Calculated properties

Calculations on the sphalerite zinc selenide (110) surface (11.8 Å film) with LDA yield a mean nearest-neighbour (NN) spacing of 2.373 Å, a slab thickness between the outermost nuclei of 10.19 Å and a minimum nearest-neighbour distance of 2.347 Å.

With MACE-MPA-0+D3(BJ) (machine-learned potential), we obtain for neutral $\mathrm{v_{Mo}}$ in 2H-molybdenum diselenide (24-atom cell, Mo-rich) a formation energy of 3.91 eV.

With PBEsol, we obtain for the (100) surface of Mn2FeSn (Ama2) (6.3 Å film) a magnetic moment per atom of 2.14 μB/atom.

With PBE, we obtain for AgReO4 (I41/a) (remark: doubtful) a mean nearest-neighbour (NN) spacing of 1.879 Å, a lattice parameter c of 11.58 Å and an average distance from Re to its 4 nearest neighbors of 1.749 Å. As measured, it has c = 11.81 Å (scheelite type).

With LAK, we obtain for an atomically thin sheet of SnBiSbTe$_{4}$ (R3m) (2 layers) a calculated minimum direct band gap of 0.627 eV.

Calculations on a (110) slab of intermetallic AuPt (about 8 Å thick) with PBEsol yield a WF of 5.60 eV.

Calculations on ordered AlSe$_{0.5}$S$_{0.5}$ (P6$_{3}$mc) with PBE+D3(BJ) yield a harmonic mean of the directional hole effective masses of 0.512 mₑ.

With PBEsol, we obtain for neutral $\mathrm{v_{N}}$ (next to 4 Si) in ordered Ge$_{0.5}$Si$_{2.5}$N$_{4}$ (R$\bar{3}$m) (28-atom cell, from the pure elements) (remark: doubtful: it includes the strain energy of another functional's geometry) a formation energy of 5.24 eV.

With MACE-MPA-0 (machine-learned potential), we obtain for a (10$\bar{1}$0)-oriented surface of aluminum indium oxide AlInO$_{3}$ (P6$_{3}$/mmc) (8.5 Å film) a surface formation energy of 0.88 J/m^2.

Calculations on a (11$\bar{2}$0)-oriented surface of hafnium tantalum nitride HfTaN$_{2}$ (P$\bar{6}$m2) (6.0 Å film) with LDA yield an average DOS within approximately ±0.2 eV of the Fermi level of 0.431 states/eV per atom.

With PET-OMat-S (machine-learned potential), we obtain for intermetallic Fe$_{2}$NiAl$_{3}$ (P$\bar{3}$m1) a v$_{t}$ (polycrystal) of 4.338 km s⁻¹ and an elastic Debye temperature θ$_{D}$ of 629.1 K.

Calculations on the (1 0 0) surface of CaBeTiPb₂ (P4/nmm) (6.7-Å-thick slab) with PBE yield a surface formation energy of 0.64 J/m^2.